Compound; System; Method; Remark; Core-level Ta 4f7/2 binding energy (from the Fermi level, calibrated to one measured line) [eV]; Core-level Ta 4f7/2 binding-energy shift (relative to the substrate's own line) [eV]
pristine Ta(110); "surface Ta atom (bonded to 10 Ta, and to Cl of the adsorbate; level with the adsorbate-free surface's top heavy atom; one of 3 alike) beside intact adsorbed SiMe3Cl, surface coverage 0.81 nm⁻²"; PBEsol ΔSCF on r²SCAN+rVV10 geometries; "its lab check passed, but had no case like this; at best metastable, as a reacted form is lower"; 22.02; 0.45